compound & case & method & remark & Hf 4f7/2 BE (vs. E_vac of the adsorbate-free surface, one-point calibration to experiment) [eV] \\
\hline
hydroxylated m-HfO2(-111) slab with 2.3 singly coordinated and 2.3 bridge-bonded OH groups per nm² of surface & surface Hf atom (bonded to 6 O, and to F of the adsorbate; 1.9 Å below the adsorbate-free surface's top heavy atom) beside intact adsorbed hexafluoroacetylacetone (enol), surface concentration Γ = 0.76 nm⁻² & r2SCAN ΔSCF on r2SCAN+rVV10 geometries & its lab check passed, but had no case like this; its calibration, in a metal, may not carry over; at best metastable, as a reacted form is lower; a bond of the surface opens; less sure for a transition metal in a compound & 21.54 \\